Calculated properties

The reaction [CHO2]* + HfCl4 → Cl* + [CHO2]HfCl3 at a full inhibitor layer of HCOOH (bound by HCOOH + OH* → CHO2* + H2O; 4.1 per nm²) on a-SiO2 (4.1 OH/nm²) (1.45 nm² surface unit cell) was studied in ωB97M-V//r2SCAN+rVV10 (remark: not checked against measurements; from a constrained structure, not a true saddle; one patch of a glass that a learned potential made; the slab has a lower form), where its transition-state energy (relative to the separated reactants) equals -0.06 eV and its activation barrier (from the adsorbed state) equals 1.33 eV.

the gas-phase dissociation AsH(OMe) → AsH + OCH3 was studied in ωB97M-V//ωB97X-D3(BJ) (remark: not checked against measurements), where its bond dissociation energy at 0 K equals 2.76 eV.

A substrate-free layer, 0.25 nm thick, parallel to the (110) plane of cubic Cu (Fm-3m) (thickness of 2 atomic planes) was studied in r²SCAN (remark: this method missed its lab check on elements' work functions), where its work function equals 4.31 eV.

The (310) face of cubic PtAl2 (Fm-3m) was studied in RPBE//rev-vdW-DF2 (remark: not checked against measurements), where its surface energy equals 1.50 J/m2.

Within optB88-vdW//rev-vdW-DF2, the reaction SiHF3* → SiHF2* + F* on Si-terminated NiSi2(111) (remark: not checked against measurements) is found to have a reaction energy (each species adsorbed separately) of -0.46 eV.

the reaction Ti(N(CH3)2)4* + H* → Ti(N(CH3)2)3* + HN(CH3)2* on Si-terminated TiSi(210) (axes b < c < a) was studied in rev-vdW-DF2 (remark: this method puts whole depositions too far uphill), where its reaction energy (each species adsorbed separately) equals -1.27 eV.

Within r²SCAN, an O atom (bonded to 2 In, 1 Ga and 1 Zn; 2.55 Å from the defect) at an O vacancy (charge +2; the missing O was bonded to 1 In, 1 Ga and 1 Zn; nearest metals Zn at 2.0 Å, In at 2.3 Å, Ga at 2.9 Å, Zn at 3.2 Å and Ga at 3.3 Å) in a-InGaZnO4 at a low density of 4.75 g/cm³ (remark: not checked against measurements; a learned potential made the glass; without the cell's charged background, about 0.2 eV higher per unit of positive charge; with the core hole its sign may differ) is found to have an initial-state O 1s binding-energy shift (relative to its element's mean in the defect-free film) of 0.58 eV and an initial-state O 1s binding-energy shift (relative to the same atom without the defect) of 0.44 eV.

Within r²SCAN, the helium interstitial in bixbyite In2O3 (at the energy minimum of the migration path) (remark: not checked against measurements) is found to have a relaxation volume (charge 0) of 2.4 Å³.

Within RPBE, H diffusion along the Σ9 (114)[1-10] symmetric tilt grain boundary in bcc Mo (remark: the same calculation in r2SCAN missed its lab check) is found to have an activation energy including any defect formation (along [1-10]) of 0.24 eV, an activation energy including any defect formation (along [22-1]) of 0.93 eV, an activation energy in the easiest direction minus the bulk's of 0.08 eV and an activation energy in the easiest direction minus the bulk's, plus the segregation energy of -0.76 eV.

Within RPBE ΔSCF on r2SCAN+rVV10 geometries, a Cl atom (bonded to H, and to Ti of the surface) of intact adsorbed HCl on clean C54-TiSi2(001) (adsorbed at an areal density of 0.64/nm²) (remark: its lab check passed, but had no case like this; the thin slab distorts; the surface is metastable, as it has a lower form; at best metastable, as a reacted form is lower) is found to have a core-level Cl 2p3/2 binding energy (from the Fermi level, calibrated to one measured line) of 201.04 eV.

Within r2SCAN ΔSCF, phosphorus on the nitrogen site in wurtzite GaN (P6_3mc) (charge 0, atom: P with 4 Ga at 2.20 to 2.21 Å, part of the defect) (remark: such values missed their lab check, which had only other elements) is found to have a core-level P 2p binding-energy shift (relative to P on Ga's site at charge +2) of -6.15 eV, an initial-state part of the P 2p shift (relative to P on Ga's site at charge +2) of -5.71 eV and a final-state (screening) part of the P 2p shift (relative to P on Ga's site at charge +2) of -0.44 eV.

A Zn atom (neighbours O at 1.92, 1.96 and 1.98 Å; H at 1.68 Å; nearest metal Zn at 2.89 Å; 1.68 Å from the defect) at an O vacancy holding one H (charge -1; as H on metal; the missing O was bonded to 1 In and 2 Zn; nearest metals Zn at 1.9 Å, Zn at 1.9 Å, In at 2.5 Å, Zn at 3.0 Å and Ga at 3.1 Å) in amorphous In-Ga-Zn oxide (In:Ga:Zn = 1:1:4) was studied in HSE06 ΔSCF on r2SCAN geometries (remark: not checked against measurements; a learned potential made the glass; metals trap two of the electrons, and in HSE06 such forms are almost never as stable as charge +1; includes a lasting rearrangement of the glass; without the cell's charged background, about 0.2 eV higher per unit of positive charge), where its core-level Zn 2p binding-energy shift (relative to its element's mean in the defect-free film) equals 0.10 eV.

Within LAK on r2SCAN geometries, InGaZnO4 (R3m) with Al on 6.25% of the Ga sites (7.7×10²⁰ cm⁻³) (crystal with Ga and Zn in separate layers, periodic array of neutral dopants, at the undoped r2SCAN lattice, no spin-orbit coupling) (remark: not checked against measurements) is found to have a shift of the valence band edge on doping (aligned at the host's cores) of -0.004 eV, a spectral weight kept by the valence band edge of 99 %, a share of the valence band edge on Al of 0.0 %, a shift of the conduction band edge on doping (aligned at the host's cores) of 0.026 eV, a spectral weight kept by the conduction band edge of 100 % and a share of the conduction band edge on Al of 0.6 %.

Within harmonic transition-state theory on r2SCAN+rVV10//rev-vdW-DF2, the reaction Al(CH3)(Cp)* → Al(CH3)* + (Cp)* on Al/Rh-terminated RhAl(110) (remark: the same calculation in rev-vdW-DF2 missed its lab check on barriers) is found to have a log10 of the forward rate constant in s⁻¹ (200 °C) of 9.7, a log10 of the forward rate constant in s⁻¹ (300 °C) of 10.3, a log10 of the forward rate constant in s⁻¹ (400 °C) of 10.8 and a log10 of the backward rate constant in s⁻¹ (300 °C, per site at unit coverages) of 9.7.

Within rev-vdW-DF2//r2SCAN+rVV10, the reaction [C6H6N]* + Mo(C6H6)2 → [C6H6N]Mo(C6H6)* + C6H6 at a full inhibitor layer of aniline (bound by aniline + OH* → C6H6N* + H2O; 4.5 per nm²), less one molecule per cell, on amorphous Al2O3 with 7.2 OH per nm² (1.11 nm² cell) (remark: not checked against measurements; from a constrained structure, not a true saddle; one patch of a glass that a learned potential made; the slab has a lower form; the true top may be higher) is found to have an activation barrier (from the adsorbed state) of 2.53 eV.

Within PBE0-D3(BJ), gaseous Sn(acac)2 (acac: acetylacetonato) is found to have a dipole moment of 3.69 D, a HOMO energy of -6.71 eV, a computed HOMO-LUMO gap of 5.43 eV, a zero-point energy of 589.9 kJ/mol, a standard entropy at 298 K of 572 J/(mol K) and a harmonic wavenumber of the strongest infrared band of 1574 cm-1.